DFT results

Compound, Symmetry, System, Functional, Remark, Result
SiCl2F2* on Si-terminated HfSi(210) (cell axes b < c < a), -, -, detailed balance with unit sticking on optB88-vdW//rev-vdW-DF2, the same calculation in rev-vdW-DF2 missed its lab check on binding energies, log10 of the desorption rate constant in s⁻¹ (200 °C) 10.2; log10 of the desorption rate constant in s⁻¹ (300 °C) 11.2; log10 of the desorption rate constant in s⁻¹ (400 °C) 11.8
Ho-doped monoclinic HfO2 (P21/c) with Ho on 18.8% of cation sites and charge-compensating vacancies on 4.69% of O sites, -, "zero stress, one Hf26Ho6O61 special quasirandom structure (SQS)", r²SCAN+rVV10, not checked against measurements, shortest edge of the pseudocubic cell 5.169 Å; middle edge of the pseudocubic cell 5.199 Å; longest edge of the pseudocubic cell 5.310 Å
amorphous In-Ga oxide (In:Ga = 1:2), -, "Ga atom (bonded to 5 O; to 4 O without the defect; 2.51 Å from the defect) at interstitial H (charge -1; as a hydroxyl; nearest metals Ga at 2.3 Å, Ga at 2.5 Å, In at 2.5 Å, Ga at 2.9 Å and In at 3.0 Å)", HSE06 on r²SCAN geometries, "such values missed their lab check; a learned potential made the glass; metals trap two of the electrons, and in HSE06 such forms are almost never as stable as charge +1; includes a lasting rearrangement of the glass", quadrupole coupling C_Q of ⁷¹Ga -18.9 MHz
single Co adatom on the Ta(100) surface, -, -, DFT (PBEsol), the same calculation in r2SCAN+rVV10 missed its lab check on metal adatoms, adsorption energy from the free atom (negative if bound) -6.159 eV
cubic yttrium oxide, Ia-3, "Bi replacing Y (Bi_Y), charge -1, spin 1/2, on the Y site with 6 O at a mean 2.28 Å, about C3 symmetry, nucleus: O with 3 Y at 2.19 to 2.28 Å, 2.61 Å from the atom with the most spin, mean of 3 alike", DD-PBE0 on HSE06 geometries, this charge is never the stable one, isotropic ¹⁷O hyperfine coupling a -31.5 MHz; axial ¹⁷O hyperfine coupling b (A∥ = a + 2b) -5.50 MHz; quadrupole coupling eQVzz/h of ¹⁷O -1.85 MHz; net spin on the atom (in its Voronoi cell) 0.049 electrons
GaAs (gallium arsenide), -, "Li–Mg defect pair (Li_i–Mg_Ga), charge 0, atom: As with 3 Ga at 2.45 to 2.46 Å, 1 Li at 2.48 Å and 1 Mg at 2.60 Å, 2.5 Å from the defect", r²SCAN ΔSCF, such values missed their lab check; one k-point can split like atoms by about 0.3 eV, core-level As 3d binding-energy shift (relative to the perfect crystal) -0.25 eV; initial-state part of the As 3d shift (relative to the perfect crystal) -0.32 eV; final-state (screening) part of the As 3d shift (relative to the perfect crystal) 0.07 eV
"third transition state in the aqueous cleavage of the Si-N bond of Si(OH)-NH at a corner of the cage Si4(NH)6, whose other corners bear H (a cluster model of silicon nitride) by H3PO4", -, "3 further explicit waters, etchant at 1 mol/L, associative path; at this point: Si-N breaks", ωB97M-V/SMD//B3LYP-D4, -, Si-N Wiberg bond order (bond to the leaving group) 0.20; intrinsic atomic orbital charge on the central Si 1.81 e; intrinsic atomic orbital charge on the leaving N -0.99 e
interstitial H near the interface of non-crystalline SiO2 on β-Ga2O3(-201), -, "within amorphous SiO2, 1.5 Å off interface 2, attached to 1 O in charge state q = +1, to 1 Ga in charge state q = -1", HSE06 hybrid DFT, one site in one model, "net spin moment (charge state -1) 0.00 μB; length of the H atom's shortest bond, to Ga (charge state -1) 1.536 Å; intrinsic atomic orbital (IAO) charge of the H atom (charge state -1) -0.12 e"
reaction in water in which peracetic acid oxidizes the Si–Si bond of Si(OH)3–SiH(SiH3)2 (a molecular model of silicon), -, "reactants plus 3 explicit H2O, etchant conc. 1 M, multistep oxidative route", ωB97M-V/C-PCM//B3LYP-D4, this method missed its lab check; the change with temperature is unreliable, "log10 of the Eyring rate per bond in s⁻¹ (80 °C, 1 mol/L of etchant) -0.1"
the reaction CH3F* → CH3* + F* on Ni/Si-terminated NiSi(010) (axes b < a < c), -, -, rev-vdW-DF2, not checked against measurements, reaction energy (each species adsorbed separately) -2.71 eV
V_O + H near the SiO2/Si(001) interface, -, 0.5 Å into the a-SiO2 from interface 1, HISS, one site in one model; shallow levels aren't counted, stable charge with the Fermi level at the VBM of Si 1 e; stable charge with the Fermi level at the CBM of Si -1 e
monoclinic zirconia, P21/c, "Au replacing Zr (Au_Zr), charge -2, spin 1/2, about C1 symmetry, nucleus: O with 2 Zr at 2.00 to 2.09 Å and 1 Au at 2.08 Å, 2.08 Å from the atom with the most spin", PBEsol on HSE06 geometries, -, isotropic ¹⁷O hyperfine coupling a -60.2 MHz; axial ¹⁷O hyperfine coupling b (A∥ = a + 2b) -17.3 MHz; quadrupole coupling eQVzz/h of ¹⁷O -3.87 MHz; net spin on the atom (in its Voronoi cell) 0.114 electrons
all-amorphous HfO2-on-InGaZn4O7 stack, -, "O atom (bonded to 1 H at 0.96 Å, 2 Zn at 2.10 to 2.14 Å and 1 In at 2.28 Å; bonded to the added H; 2.5 Å into the amorphous InGaZn4O7 from the interface) at an O vacancy with added 2 H (charge +4; 1.0 Å into the amorphous InGaZn4O7 from the interface) in a stack", PBEsol ΔSCF on HSE06 geometries, atoms' shifts narrowly missed their lab check; one small model of the interface; includes a wider rearrangement of the stack; the passivant doesn't stay bonded at the defect, core-level O 1s binding-energy shift (relative to the mean line inside the amorphous InGaZn4O7 without the defect) 1.89 eV; initial-state part of the O 1s shift (relative to the mean line inside the amorphous InGaZn4O7 without the defect) 1.22 eV; final-state (screening) part of the O 1s shift (relative to the mean line inside the amorphous InGaZn4O7 without the defect) 0.67 eV
"SnS-type SnSiTe2 monolayer, SiTe side up and SnTe side down", -, relaxed from a polar initial structure, HSE06 on r²SCAN+rVV10 geometries, not checked against measurements; another form is lower than the polar one, valence band maximum relative to the vacuum above (at 0.76 of the way from Γ to X) -4.599 eV; conduction band minimum relative to the vacuum above (at 0.12 of the way from Y to S) -3.647 eV
zincblende Si0.5Ge0.5, F-43m, "O–B defect pair (O_i–B_Ge), an ordered alloy, charge -1, Cs symmetry, local vibrational mode: the 4th highest of 11", r2SCAN meta-GGA, -, harmonic wavenumber 588 cm-1; harmonic wavenumber (¹⁰B in place of ¹¹B at the defect's B) 611 cm-1; harmonic wavenumber (³⁰Si in place of ²⁸Si at a Si 2.11 Å from the defect's B) 586 cm-1
the aqueous cleavage of the Zr-O bond of Zr(OH)3-OZr(OH)3 (a cluster model of ZrO2) by HF, -, "6 further explicit waters, etchant at 1 mol/L, a path on which the metal first binds the new group", ωB97M-V/SMD//B3LYP-D4, "this method missed its lab check; includes the metal's uptake of water; the metal may hold too few waters; forms with a further bridge, which can be much lower, were left out", electronic energy of the reactant complex relative to the separated reactants -202.3 kJ/mol; electronic energy of the first transition state relative to the separated reactants (Zr-F forms) -173.2 kJ/mol; electronic energy of the first intermediate relative to the separated reactants (with the bond whole and a new group other than water on the metal) -225.4 kJ/mol; electronic energy of the second transition state relative to the separated reactants (2 H transfers) -189.6 kJ/mol; electronic energy of the second intermediate relative to the separated reactants (with the bond whole and a new group other than water on the metal) -227.1 kJ/mol; electronic energy of the third transition state relative to the separated reactants (2 H transfers) -175.8 kJ/mol
ordered In0.5Al0.5P, P-4m2, Fe interstitial (Fe_i), HSE06 hybrid DFT, -, "distance from the Fe atom to its nearest neighbour, P (charge +2) 2.39 Å; distance from the Fe atom to its nearest neighbour, P (charge +1) 2.29 Å; distance from the Fe atom to its nearest neighbour, P (charge 0) 2.33 Å"
corundum (alumina), -, "Cu–Ca defect pair (Cu_i–Ca_Al), net charge 0 e", r2SCAN meta-GGA, "such values missed their lab check, which had only other elements", initial-state Al 2p binding-energy shift from the perfect crystal (one atom 0.3 Å from the defect's centre) -0.02 eV; initial-state Al 2p binding-energy shift from the perfect crystal (one atom 4.7 Å from the defect's centre) 0.34 eV
gas-phase dissociation NiF(dmap)⁺ → NiF + dmap⁺ (rearranged), -, dmap: 1-dimethylamino-2-propoxo, ωB97M-V//ωB97X-D3(BJ), not checked against measurements, dissociation energy at 0 K 0.38 eV
"bare Ge(100), with buckled dimers (p(2×2))", -, "surface Ge atom (bonded to 3 Ge, and to Cl of the adsorbate; 0.7 Å below the adsorbate-free surface's top heavy atom) beside intact adsorbed Si2Cl6, coverage 0.78 per nm²", PBEsol ΔSCF on r²SCAN+rVV10 geometries, "its lab check passed, but had no case like this; a 3p hole stands in for the 3d one; at best metastable, as a reacted form is lower", "core-level Ge 3d5/2 binding energy (from the vacuum level of the adsorbate-free surface, calibrated to one measured line) 34.30 eV; core-level Ge 3d5/2 binding-energy shift (relative to the substrate's own line) 0.47 eV"
"Si3Ge:Pb (P-4m2, [Pb] = 3.8×10²⁰ cm⁻³, 3.12% of Ge sites)", -, "ordered alloy, periodically repeated neutral dopants, lattice constants fixed at the undoped r2SCAN values, no SOC", r2SCAN meta-GGA, not checked against measurements, "band velocity relative to the undoped band's (corrected for the array's band folding, conduction band, at the level that one electron per dopant would reach) 1.01; spectral weight kept by the unfolded band (conduction band, at the level that one electron per dopant would reach) 99 %; share of the band on Pb (conduction band, at the level that one electron per dopant would reach) 1.9 %; share of the band on the replaced atom before doping (conduction band, at the level that one electron per dopant would reach) 1.3 %"
amorphous indium-zinc oxide (2:1 In:Zn), -, "O atom (neighbours Zn at 1.88 Å (which has 5 O), Zn at 1.90 Å (4 O), In at 2.05 Å (5 O)), defect-free, melt-quenched sample 8", r2SCAN meta-GGA, not checked against measurements; a learned potential made the glass, initial-state O 1s binding-energy shift (relative to its element's mean in the defect-free film) -0.75 eV
amorphous In-Ga oxide (In:Ga = 1:5), -, "O atom (bonded to 1 In and 2 Ga; 2.97 Å from the defect) at an O vacancy (charge +2; the missing O was bonded to 1 In and 2 Ga; nearest metals Ga at 2.1 Å, Ga at 2.4 Å, In at 2.5 Å, Ga at 3.6 Å and Ga at 3.6 Å)", HSE06 on r²SCAN geometries, "such values missed their lab check; a learned potential made the glass; includes a lasting rearrangement of the glass; the sign means little, as η is near 1", quadrupole coupling C_Q of ¹⁷O 5.92 MHz
AlSb (aluminum antimonide), -, "Ge replacing Al (Ge_Al), charge state -1, Ge relaxed off-center, resembling an interstitial–vacancy pair", DFT (PBEsol), "from a small supercell, whose images affect the defect strongly", distance from Ge to Sb (the 3 nearest Sb among the neighbors of Ge and of its starting site) 2.71 Å; stretching force constant between Ge and Sb (the 3 nearest Sb among the neighbors of Ge and of its starting site) 4.8 eV/Å²; distance from Ge to Al (the 3 nearest Al among the neighbors of Ge and of its starting site) 3.12 Å; stretching force constant between Ge and Al (the 3 nearest Al among the neighbors of Ge and of its starting site) 0.7 eV/Å²; distance from Ge to Sb (the 4th nearest Sb among the neighbors of Ge and of its starting site) 4.04 Å; stretching force constant between Ge and Sb (the 4th nearest Sb among the neighbors of Ge and of its starting site) 0.2 eV/Å²
a shorted capacitor of polar (Pca21) Hf0.5Zr0.5O2 (001) between Ti-ended TiN(111) electrodes, -, "8 cation planes thick, ordered alloy, rock-salt TiN strained to fit the film, abrupt single-domain model, polarization counted from cubic fluorite, with 1/2 F added for each outermost cation at its top interface", LDA on r²SCAN+rVV10 geometries, not checked against measurements; sensitive to spin, difference between the polarities in the two interfaces' mean electron barrier (polarized up minus down) 0.26 eV
the reaction Mo(CH2CHCH2)Cp(CO)2* → Mo(CH2CHCH2)(CO)2* + (Cp)* on Mo(321) precovered with 10.8 O per nm², -, 1.67 nm² cell, harmonic transition-state theory on optB88-vdW//rev-vdW-DF2, "the same calculation in rev-vdW-DF2 missed its lab check on clean surfaces' barriers; an adsorbed state may be short-lived; it may split as it lands; the barrier may be far too high, as the path may not begin at the reactant's lowest pose; the layer rearranges into a higher form than its reference, and a lower one may exist; the path may rise further; only an estimate, as no saddle converged; may be too fast, as any rise to the separated fragments isn't counted", log10 of the forward rate constant in s⁻¹ (200 °C) -4.9; log10 of the forward rate constant in s⁻¹ (300 °C) -2.5; log10 of the forward rate constant in s⁻¹ (400 °C) -0.8
Rh (rhodium), Fm-3m, "Bi diffusion via vacancies, replacing rhodium, with a rhodium-site vacancy as its partner", r2SCAN meta-GGA, -, Bader charge of Bi (at the transition state) 0.66 e; magnetic moment of Bi (at the transition state) 0 μB; relaxation volume (at the transition state) 6.7 Å³; shortest Bi-Rh distance (at the transition state) 2.68 Å
F on O's site in amorphous In-Ga-Zn oxide (In:Ga:Zn = 2:3:1), -, mean over sites, r²SCAN + transition-state theory, a learned potential made the glass; not checked against measurements; a lower hop is often missed; one hop doesn't show how mobile it is, "log10 of the lowest-barrier hop's rate per second (charge +1, F moves to another place, at 100 °C) -7.7; log10 of the lowest-barrier hop's rate per second (charge +1, F moves to another place, at 250 °C) -1.8; log10 of the lowest-barrier hop's rate per second (charge +1, F moves to another place, at 400 °C) 1.5"
W on the Al site at the coincidence interface between RuAl(110) and N-terminated TiN(111), -, "optimal segregation site, A = 1.64 nm² per solute, coincidence lattice of 13:21 surface meshes, azimuthal rotation 11.3°, TiN strained by 1.7% and -1.2%", r2SCAN meta-GGA, "an idealized interface, with no sites tried inside the TiN", shortest W-Ru distance from the solute 2.56 Å; shortest W-Al distance from the solute 2.94 Å; Bader charge of the W solute 0.91 e; Voronoi volume of the W solute 13.5 Å³
amorphous 3:1:1 indium-gallium-zinc oxide, -, "In atom (with a share of the trapped electrons; neighbours O at 2.23, 2.25, 2.28, 2.28 and 2.39 Å; nearest metal Ga at 2.65 Å; 2.62 Å from the defect) at interstitial H (charge -1; as a hydroxyl; nearest metals Ga at 2.4 Å, In at 2.5 Å, In at 2.6 Å, Ga at 2.9 Å and In at 3.1 Å)", r²SCAN ΔSCF, "not checked against measurements; a learned potential made the glass; it may ionize in a larger cell; metals trap two of the electrons, and in HSE06 such forms are almost never as stable as charge +1; includes a lasting rearrangement of the glass; without the cell's charged background, about 0.2 eV higher per unit of positive charge", core-level In 3d binding-energy shift (relative to its element's mean in the defect-free film) -0.42 eV
"β-Si3N4(0001) surface bearing 6.0 OH and 6.0 NH per nm², with 1.3 HCl per nm² adsorbed", -, 1.50 nm² surface cell, r²SCAN+rVV10, "a rebuilt layer, which a real surface needn't reach; from a provisional projection; the starting surface has a lower form", mean ICOHP of the intact back bonds to Si before the modification (surface N bonded to 1 H of the added atoms) -8.25 eV; mean ICOHP of the intact back bonds to Si after the modification (surface N bonded to 1 H of the added atoms) -8.51 eV
oxygen vacancy in 1:2:1 amorphous In-Ga-Zn oxide (In:Ga:Zn cation ratio), -, "number of atoms: 171, sample index: 3", HSE06 (relaxed in HSE06) + transition-state theory with r²SCAN prefactors, a learned potential made the glass; not checked against measurements; corrected for the glass's own relaxation, "log10 of the defect's diffusivity in cm²/s (charge +2, at 100 °C) -22.4"